B3LYP-D4/C-PCM with no outer waters run on Sb(C₆H₄O₇)(H₂O)₂⁻ (aq), roughly square pyramidal, singlet, ligand bound by 1 alcohol O and 2 carboxyl O; ligand, in any protonation state: citrate finished: bond length between Sb and the ligand's alcohol O = 2.003 Å, bond distance from antimony to the nearest carboxyl oxygen of the ligand = 2.135 Å, largest distance from Sb to a coordinated carboxyl O atom = 2.186 Å, min. Sb–water bond length = 2.452 Å, longest Sb–OH2 bond length = 2.511 Å